interstitial oxygen near the interfaces of a HfO₂/SiO₂ bilayer dielectric on Si(110), 1.6 Å into the amorphous HfO2 from interface 3, the second interface of SiO2 with HfO2, bonded to 2 Hf + 1 O at charge 0, bonded to 3 Hf at charge -2 / TASK (remark: one site in one model; the defect moves or rebonds away from this site; its depth differs with its charge; the same calculation in HSE06 missed its lab check) / effective electron correlation energy, U_eff, of the defect in charge state -1: -0.68 eV
Si_C near the 4H-SiC(0001)/Al₂O₃ interface, interface 2 between Al₂O₃ and the C face, (0001̄), of 4H-SiC, site 0.5 Å into the 4H-SiC, bonded to 1 O and 3 Si / TASK (remark: one site in one model; involves a charge that breaks a bond of the interface's own; not converged with the cell's size; the same calculation in HSE06 missed its lab check) / effective electron correlation energy, U_eff, of the defect in charge state 0: 0.64 eV / effective electron correlation energy, U_eff, of the defect in charge state -1: 0.02 eV
Si vacancy near the interface of nitrided SiO₂ on the polar faces of 4H-SiC, 3.8 Å into the 4H-SiC from interface 2, the C face, (000-1), of 4H-SiC against nitrided SiO2, at a site bonded to 4 C / r2SCAN meta-GGA (remark: one site in one model; the defect moves or rebonds away from this site; its rebonding leaves an atom further out short of a bond; the same calculation in HSE06 missed its lab check) / effective electron correlation energy, U_eff, of the defect in charge state +1: 0.92 eV / effective electron correlation energy, U_eff, of the defect in charge state 0: -0.63 eV